First-principles data

* GeAs2 (space group No. 58): r2SCAN meta-GGA B0 63 GPa
* Co5Pt4 (103) surface (space group No. 139): r2SCAN meta-GGA surface energy 2.18 J/m2
* LiBTeO5 (space group No. 14): an optimally tuned hybrid (PBE-based, with a spin-orbit correction) offset of the lowest direct gap above the band gap, calculated with the optimally tuned hybrid 0.00 eV
* NaCuZnSiS4 (space group No. 82): r2SCAN meta-GGA net magnetization 0.00 Bohr magnetons per atom